First-principles data

With optB88-vdW//rev-vdW-DF2, we obtain for SiH₂SiH₂* → 2 SiH₂* on Ni/Si-terminated NiSi(111) (remark: not checked against measurements) a reaction energy E_rxn, non-interacting separate adsorbates of -0.15 eV.

Calculations on the aqueous oxidation of the Si-Si bond of Si(SiH3)(OH)2-SiH3 (a cluster model of silicon) by peracetic acid with HF (3 further explicit waters, etchant at 1 mol/L, its parts already together, multistep oxidation) with ωB97M-V/SMD//B3LYP-D4 (remark: this method missed its lab check; the change with temperature is unreliable) yield a ΔG‡ at 80 °C (maximum rise in G from the reactants or any prior minimum) of 91.2 kJ/mol and a log10(k_Eyring/s⁻¹) per bond at 80 °C with 1 mol/L pre-associated etchant of -0.6.

With a collision-limit estimate on CCSD(T)//PBE0-D3(BJ) with Lindemann falloff, we obtain for the gas-phase reaction CH3CHCHCCH → CH3CHCCCH + H (remark: not checked against measurements) a common logarithm of an upper bound to k in s⁻¹ at 300 °C, N₂ bath gas at 100 Pa of -21.7.

Calculations on HfCl4 adsorbed on a full inhibitor layer of bis(dimethylamino)dimethylsilane (bound by SiMe2(NMe2)2 + H* → SiC4H12N* + C2H7N; 1.8 per nm²) on amorphous Al₂O₃ with 7.2×10¹⁴ OH/cm² (1.11 nm² periodic slab, gas held at 10 Pa) with transition-state theory on HSE06-D3(BJ)//r²SCAN+rVV10 (remark: not checked against measurements; one patch of a glass that a learned potential made; the slab has a lower form; with estimated vibrations) yield a log10 θ_eq of the intact molecule at 250 °C, neglecting reactions of -0.3.

With RPBE//rev-vdW-DF2, we obtain for CH3 adsorbed on Si-terminated tetragonal MoSi2(112) (remark: the same calculation in rev-vdW-DF2 missed its lab check on binding energies) a ΔG of adsorption at 200 °C and a pressure of 10 Pa, harmonic adsorbate model of -1.24 eV, a ΔG of adsorption at 300 °C and a pressure of 10 Pa, harmonic adsorbate model of -1.01 eV and a ΔG of adsorption at 400 °C and a pressure of 10 Pa, harmonic adsorbate model of -0.77 eV.

With r²SCAN+rVV10, we obtain for the reaction Mg-O-H* + Hf(NMe2)4 → Mg-O-Hf(NMe2)3* + HNMe2 (next cycle's ligand exchange; following O-H* + MgCp2 → O-Mg(C5H5)* + CpH and then O-Mg(C5H5)* + H2O → O-Mg(OH)* + CpH; the grafted Mg is bonded to two O and one OH of the surface) on hydroxylated (101) surface of α-cristobalite SiO₂, 4.9 OH nm⁻², all single silanols (1.63 nm² simulation cell) (remark: not checked against measurements; the reference surface relaxed to a lower form) an E(separated products) − E(separated reactants) of -1.06 eV, an energy change from separated reactants to products still adsorbed on the surface of -2.32 eV and a product desorption energy of 1.26 eV.

With PBE0-D3(BJ)/SMD//B3LYP-D4, we obtain for the Si-O bond-breaking reaction of water with the borosilicate glass model Si(OH)₃-OB(OH)₂ in aqueous solution (associative reaction in pure water with 3 more waters included explicitly) (remark: this method missed its lab check) a ΔG of the reactant complex vs. separated reactants (25 °C) of 6.6 kJ/mol, a free-energy difference at 25 °C (first intermediate, an adduct, minus separated reactants) of 47.9 kJ/mol, a free energy of the second transition state (2 hydrogen transfers) with respect to the isolated reactants at 25 °C of 69.3 kJ/mol, a G(INT2, adduct) − G(separated reactants) at 25 °C of 72.1 kJ/mol and a Gibbs free energy change from the separated reactants to the product complex at 25 °C of 8.0 kJ/mol.

Calculations on the gas-phase reaction Ga(dmae) → Ga + dmae (dmae: 2-dimethylaminoethoxo) with a collision-limit estimate on ωB97M-V//PBE0-D3(BJ) (remark: not checked against measurements) yield a log10 of the upper-bound first-order rate constant (s⁻¹) in the high-pressure limit at 200 °C of -30.0, a log10 of the upper-bound first-order rate constant (s⁻¹) in the high-pressure limit at 300 °C of -21.7 and a log10 of the upper-bound first-order rate constant (s⁻¹) in the high-pressure limit at 400 °C of -16.0.

Calculations on a surface Hf atom (bonded to 5 O and N, and to O of the adsorbate; 1.3 Å below the adsorbate-free surface's top heavy atom) beside intact adsorbed acetic acid on amino-functionalized (001) facet of monoclinic-phase HfO₂, carrying 3.8 NH₂ bridges and 3.8 OH bridges per nm² (0.95 nm⁻² coverage) with HSE06 ΔSCF on r²SCAN+rVV10 geometries (remark: its lab check passed, but had no case like this; the surface is metastable, as it has a lower form; its calibration, in a metal, may not carry over; at best metastable, as a reacted form is lower; a bond of the surface opens; less sure for a transition metal in a compound) yield an E_B(Hf 4f7/2) (adsorbate-free surface E_vac = 0, calibrated to one experimental line) of 20.69 eV.

With r²SCAN+rVV10//rev-vdW-DF2, we obtain for the dissociation of adsorbed CH₃CH(CH₃)CH(CH₃)CH₃ into adsorbed CH₃CH(CH₃)C(CH₃)CH₃ and H on Ru(0001) (remark: not checked against measurements) a reaction energy E_rxn, non-interacting separate adsorbates of -0.08 eV.

Calculations on self-trapped holes (a peroxide at charge +2) in amorphous In2O3 (on atoms within a few Å of an O site at the top of the valence band, originally bonded to In at 2.03 Å, In at 2.07 Å, In at 2.07 Å, Fermi level at the conduction band minimum, against the perfect film) with DFT-r2SCAN (remark: a learned potential made the glass; not checked against measurements, and a related check on crystals missed; one site in one model) yield an E_f (q = +2) of 1.73 eV.

Calculations on the gas-phase reaction e + InOBr → InBr + O⁺ + 2e with ωB97M-V//ωB97X-D3(BJ) (remark: not checked against measurements) yield a 0 K thermochemical threshold energy of 15.91 eV.

Calculations on O atoms randomly occupying interstitial sites in PtSi (space group Pnma, orthorhombic) (12.0 for every 100 atomic sites of the perfect crystal) with DFT-PBEsol (remark: the perfect host distorts too; the lattice partly rebuilt itself on relaxing; a cell changed shape, which a film might not allow; not fully relaxed) yield a minimum O–O nearest-neighbor distance of 2.49 Å, a smallest separation between any oxygen atom and its nearest platinum neighbour of 2.04 Å, a smallest separation between any oxygen atom and its nearest silicon neighbour of 1.63 Å, a minimum Pt–Pt nearest-neighbor distance of 2.54 Å, a smallest separation between any platinum atom and its nearest silicon neighbour of 2.24 Å and a minimum Si–Si nearest-neighbor distance of 2.43 Å.

With DFT-PBEsol, we obtain for Al_Sc substitutional defect at the coincidence-site interface of Al₃Sc(111) and Ta-terminated WC-structured TaN(0001) (TaN strained -1.6% and -1.6% to fit a 1:4 surface-cell match at 0°, antisite density one per 0.87 nm²) (remark: the same calculation in r2SCAN missed its lab check; an idealized interface, with no sites tried inside the TaN; the conductor would break within itself first) a work-of-separation change per antisite atom, Rice–Wang, Al₃Sc fracture surface (embrittling if negative) of -0.01 eV.

Calculations on a gallium-vacancy complex (VSi–GaSi) in c-Si (total magnetic moment 1 μB for q = 0 and 2 μB for q = -1) with DD-r²SCAN + one-dimensional multiphonon theory with HSE06 coupling (remark: the spin is unsure; from an extrapolated curve; other routes probably dominate; such values missed their lab check badly, and real capture can be far faster) yield a direct MPE hole capture cross section at room temperature (initial charge -1) of 2.3e-21 cm².

With transition-state theory with Eckart tunneling on PBE0-D3(BJ)//ωB97X-D3(BJ), we obtain for the gas-phase oxidative addition RhCp(CO) + CH3OH → RhH(CH3O)Cp(CO) (remark: the same calculation in ωB97M-V missed its lab check on rates; may be far slower at low pressure) a log10 rate constant (cm3 molecule-1 s-1, 100 °C, high-P limit) of -15.8, a log10 rate constant (cm3 molecule-1 s-1, 200 °C, high-P limit) of -15.7, a log10 rate constant (cm3 molecule-1 s-1, 300 °C, high-P limit) of -15.5 and a log10 rate constant (cm3 molecule-1 s-1, 400 °C, high-P limit) of -15.4.